Relaxed structures from a DFT study of Ti on Hf's site next to a vacancy of O in HfO2 (Pca21); on the O site with 4 Hf at a mean 2.18 Å

They can include metastable forms, forms that only their symmetry keeps from distorting, and reference structures, such as a clean host or a free molecule. Many lattices were held, and may come from another functional. Learned potentials proposed many of the starting structures, and made any amorphous part.

A supercell with the defect (47 Hf, 95 O and 1 Ti atoms, charge -2, net moment 2 μB), relaxed in HSE06:
143
Lattice="-5.2461 -10.0602 5.0588 -5.2461 5.0301 -10.1176 5.2461 -5.0301 -10.1176" pbc="T T T"
Hf -0.178 -1.167 -17.721
O -1.408 -4.823 -16.438
O -1.406 0.195 -16.449
O -0.695 -2.156 -15.86
Hf -2.437 -6.195 -15.168
Hf 0.177 -3.849 -15.163
Hf -2.438 -1.155 -15.154
O -3.84 -5.212 -13.914
O -1.214 -4.824 -13.902
O -3.835 -0.17 -13.898
O -1.19 0.178 -13.921
O -4.525 -7.899 -13.356
O -1.922 -7.177 -13.367
O -4.543 -2.856 -13.36
O 0.698 -2.861 -13.345
O -1.929 -2.167 -13.35
Hf -2.786 -8.926 -12.71
Hf -5.417 -6.211 -12.65
Hf -0.186 -6.213 -12.639
Hf -2.801 -3.858 -12.634
Hf 2.444 -3.858 -12.637
Hf -0.182 -1.166 -12.644
Hf -2.818 1.226 -12.576
O -4.015 -10.254 -11.449
O -1.4 -9.869 -11.359
O -4.042 -5.222 -11.386
O 1.198 -5.214 -11.378
O 3.805 -4.85 -11.385
O -1.423 -4.848 -11.376
O -4.042 -0.226 -11.37
O -1.42 0.162 -11.386
O -5.955 -7.208 -10.857
O -3.331 -7.895 -10.819
O -0.704 -7.197 -10.821
O -3.328 -2.872 -10.826
O 1.913 -2.858 -10.826
O -5.954 -2.18 -10.832
O -0.71 -2.179 -10.832
O -3.384 2.139 -10.847
Hf -2.432 -11.235 -10.121
Hf -5.054 -8.884 -10.128
Hf 0.167 -8.899 -10.116
Hf -2.462 -6.22 -10.107
Hf 2.792 -6.205 -10.118
Hf -5.077 -3.869 -10.1
Hf 0.166 -3.856 -10.11
Hf -2.459 -1.174 -10.11
Hf -5.042 1.199 -10.112
O -3.83 -10.251 -8.88
O -3.83 -5.206 -8.858
O -6.469 -4.861 -8.868
O 4.047 -4.847 -8.864
O -1.216 0.189 -8.857
O -1.209 -9.877 -8.84
O 1.412 -5.214 -8.849
O -1.207 -4.846 -8.849
O -3.838 -0.192 -8.845
O -6.467 0.182 -8.846
O -1.923 -12.227 -8.286
O -4.533 -7.885 -8.314
O 0.703 -7.886 -8.301
O -7.166 -7.217 -8.346
O -1.914 -7.198 -8.293
O 3.318 -7.2 -8.31
O -4.541 -2.855 -8.301
O 0.703 -2.859 -8.304
O -7.158 -2.179 -8.299
O -1.916 -2.174 -8.304
O -4.55 2.159 -8.273
Hf -0.17 -11.25 -7.566
Hf -2.807 -8.887 -7.589
Hf 2.448 -8.885 -7.585
Hf -0.17 -6.201 -7.58
Hf -2.805 -3.863 -7.58
Hf 2.45 -3.853 -7.584
Hf -5.423 -1.168 -7.576
Hf -0.177 -1.167 -7.587
Hf -2.793 1.187 -7.572
Hf -5.474 -6.222 -7.521
Hf -8.029 -3.884 -7.546
O -4.039 -10.241 -6.339
O 1.211 -10.221 -6.328
O -1.411 -9.862 -6.323
O -9.325 -5.166 -6.336
O -4.007 -5.236 -6.324
O 1.219 -5.214 -6.319
O -1.401 -4.838 -6.324
O -6.585 -4.749 -6.34
O -4.032 -0.187 -6.314
O -1.403 0.186 -6.321
O -0.7 -12.215 -5.758
O -3.31 -7.899 -5.771
O 1.923 -7.875 -5.767
O -5.949 -7.239 -5.816
O -0.698 -7.191 -5.772
O -3.334 -2.864 -5.777
O 1.913 -2.855 -5.791
O -8.577 -2.805 -5.808
O -0.709 -2.171 -5.779
O -5.933 -2.132 -5.746
O -3.317 2.154 -5.734
Hf -2.443 -11.231 -5.06
Hf -5.095 -8.858 -5.066
Hf 0.176 -8.877 -5.054
Hf -2.453 -6.199 -5.057
Hf -5.103 -3.881 -5.064
Hf -2.453 -1.18 -5.051
Hf 0.225 -13.942 -5.034
Hf 0.18 -3.852 -5.046
Ti -7.804 -6.099 -4.908
O -3.833 -10.258 -3.796
O -1.211 -9.872 -3.799
O -3.843 -5.217 -3.801
O -1.217 -4.844 -3.798
O -3.838 -0.189 -3.788
O -1.212 0.189 -3.791
O -6.453 -4.794 -3.742
O -4.538 -7.889 -3.254
O 0.69 -2.845 -3.258
O -1.926 -2.172 -3.251
O -1.917 -12.231 -3.248
O -1.917 -7.202 -3.249
O -4.541 -2.854 -3.233
O -7.159 -7.194 -3.111
Hf -2.805 -8.887 -2.533
Hf -5.45 -6.204 -2.53
Hf -0.176 -6.198 -2.519
Hf -2.809 -3.857 -2.525
Hf -0.172 -1.16 -2.505
O -4.031 -10.247 -1.269
O -1.408 -9.875 -1.277
O -4.03 -5.22 -1.265
O -1.41 -4.847 -1.268
O -3.32 -7.894 -0.722
O -5.927 -7.191 -0.67
O -3.339 -2.861 -0.717
O -0.736 -2.173 -0.723
Hf -2.444 -11.231 -0.002
Hf -5.06 -8.885 0.019
Hf -2.443 -6.206 0.014
O -3.833 -10.255 1.263
O -3.836 -5.214 1.264
O -4.536 -7.884 1.804
